Calculated properties

Formula & Case & Method & Remark & Shortest Rh–Rh bond length [Å] & max. Rh-Rh bond distance [Å] & Surface–adsorbate Rh–S bond length [Å] \\
\hline
bare Rh(111) & surface Rh atom (bonded to 9 Rh, and to S of the adsorbate; 0.1 Å above the adsorbate-free surface's top heavy atom) beside intact adsorbed SOCl2, coverage 1.01 per nm² & r²SCAN+rVV10 & at best metastable, as a reacted form is lower & 2.68 & 2.76 & 2.11 \\